Simulation summary

[r²SCAN+rVV10 with HSE06 band edges] 2H-WS2, interstitial Cl (remark: a lower state may be missing): (+1/-1) thermodynamic transition level above the valence band edge = 0.41 eV, (+1/-1) thermodynamic transition level below the conduction band edge = 1.17 eV
[transition-state theory on ωB97M-V//r²SCAN+rVV10] α-cristobalite SiO2(101) with 4.9 OCH3 per nm², reaction aniline → NHPh* + H* (by N-H scission, opening one of the surface's Si-O bonds), 1.63 nm² cell, gas at 10 Pa (remark: r2SCAN+rVV10 missed its lab check on sticking probabilities; the product can fall back, so it assumes a further step that takes 1 s; with estimated vibrations): lg(r_net / s⁻¹) per site, competing pathways excluded, T = 150 °C = -24.7, lg(r_net / s⁻¹) per site, competing pathways excluded, T = 250 °C = -22.9, lg(r_net / s⁻¹) per site, competing pathways excluded, T = 350 °C = -21.7, lg(r_net / s⁻¹) per site, competing pathways excluded, T = 450 °C = -20.8
[r²SCAN+rVV10//rev-vdW-DF2] SiH2(CH3)2* → SiH(CH3)2* + H* on Mo(110) (remark: the same calculation in rev-vdW-DF2 missed its lab check; it probably has a faster way to split): E_a from the adsorbed reactant = 0.02 eV, transition-state level on the energy profile, with the gas-phase reactant as zero = -2.39 eV
[r²SCAN+rVV10] Si(111) surface with each topmost Si atom bonded to one H atom, etch step (*Si)3Si• + HCl(g) → (*Si)3SiCl + H(g) (the dangling bond taking Cl from HCl), 1.15 nm² slab model (remark: its k-points omit Γ, so the gap may be too wide): energy of the highest occupied state of the initial slab, referenced to vacuum = -5.06 eV, vacuum-aligned LUMO level of the starting slab = -3.95 eV, vacuum-referenced energy of the slab's highest occupied state after reaction and desorption of any volatile product = -5.26 eV
[r²SCAN with semicore states] melt-quenched amorphous InGaZnO4 (quench rate 3 K/ps), O atom (bonded to 3 In and 1 Ga at 1.82 to 2.43 Å), no defects, quench #4 (remark: such values missed their lab check; a learned potential made the glass): C_Q (e²qQ/h) of ¹⁷O = 4.27 MHz
[HSE06 on r²SCAN+rVV10 geometries] Al0.67Sc0.33N with 8.33% cation-site Lu doping in the layered-hexagonal (h-BN-type) phase, layers held planar, fully relaxed Al28Sc16Lu4N48 supercell, one special quasi-random structure (remark: not checked against measurements): relative energy (wurtzite phase = 0) = 73.7 meV per formula unit
[DFT (PBEsol)] (211) twin boundary in rutile SnO2 (remark: not checked against measurements): separation energy = 2.34 J m-2
[harmonic transition-state theory on RPBE//rev-vdW-DF2] reaction Ni(CH3CH(CH2)CH3)Cl* → Ni(CH3C(CH2)CH3)Cl* + H* on Al/Ni-terminated NiAl(110) (remark: the barrier may be too low, as DFT didn't follow the whole path): log10 of the forward rate constant in s⁻¹ at 200 °C = 8.5, log10 of the forward rate constant in s⁻¹ at 300 °C = 9.3, log10 of the forward rate constant in s⁻¹ at 400 °C = 9.8, log10 of the reverse rate constant in s⁻¹ at 300 °C, per site at unit coverages = 5.6